Calculated properties

Compound & System & Theory & Remark & Rise of the departing fragment at 253.3 fs [angstrom] & Rise of the departing fragment at 313.3 fs [angstrom] & Rise of the departing fragment at 368.52 fs [angstrom] & Rise of the departing fragment at 424.74 fs [angstrom] & Rise of the departing fragment at 499.67 fs [angstrom] & Rise of the departing fragment at 595.02 fs [angstrom] \\
\hline
hydroxylated monoclinic HfO2(001), with 7.6 bridging OH per nm², then modified (OH replaced by Br: 3.8 per nm²) & recoil ejection of HfBr from the surface, kick along the outward normal to the group HfBr as a whole with ligands that it shared with its neighbours, which has 5 Hf-O and 1 Br-Hf bonds to the surface and whose Hf lies 2.60 Å below the highest atom, 1.06 nm² cell at 0 K, one trajectory after a recoil of 11.91 eV, the departing fragment being the kicked atoms with any ligands that hung on them, less any that have broken away & r²SCAN molecular dynamics & may be off, as the trajectory didn't conserve energy well & 3.50 & 4.01 & 4.51 & 5.00 & 5.50 & 6.00 \\